Calculated properties

Crystal & Symmetry & System & Method & Remark & Result \\
\hline
Al$_4$Ni$_3$Pt & R3 & - & MACE-MPA-0 (machine-learned potential) & - & bulk modulus 165 GPa \\
ordered InP$_{0.125}$As$_{0.875}$ & R3 & - & PBE & - & formation energy -0.13 eV per atom \\
Ba2HfPbO6 & P4/mmm & - & vdW-DF-cx & - & volume 15.2 Å³ per atom \\
B2PN & P-4m2 & at 2 GPa & PET-MAD-S 1.6 (machine-learned potential) & without LO-TO splitting & highest zone-center phonon frequency 935 cm⁻¹ \\